Simulation summary

[HSE06] CoInTiS₃ (space group P2₁/m), (101̄)-oriented surface, top layer In, then S, from the bulk band edges: valence band maximum below the vacuum level = 4.88 eV
[r2SCAN+rVV10] 2H-WTe₂, (0001)-oriented surface, top layer Te, then W, from the bulk band edges: valence band maximum below the vacuum level = 4.79 eV
[HSE06] C₃H₉Cl₃MnN₂O₂ (space group Pca2₁), (100)-oriented surface, top layer H, then H, from the bulk band edges: valence band maximum below the vacuum level = 6.35 eV
[HSE06] Ag₂Ga₂Te₃S (space group C2), (111̄)-oriented surface, top layer GaTe, then Te, from the bulk band edges: valence band maximum below the vacuum level = 5.62 eV
[HSE06] orthorhombic ZnSiN2 (space group Pna21), (010) surface, ending in N over ZnSi, from the bulk band edges: valence band maximum below the vacuum level = 7.10 eV
[HSE06] LiB6C (space group Amm2), (120) surface, ending in LiB over 2 B, from the bulk band edges: valence band maximum below the vacuum level = 5.58 eV
[r2SCAN+rVV10] K4HgAs2 (space group R-3m), (10-11) surface, ending in K over K and As, from the bulk band edges: valence band maximum below the vacuum level = 2.40 eV
[r2SCAN+rVV10] Hg₂SnS₂Br₂ (space group P2₁/c), (001)-oriented surface, top layer S, then Hg, Hg (out of HgBr₂) and S, from the bulk band edges: valence band maximum below the vacuum level = 6.00 eV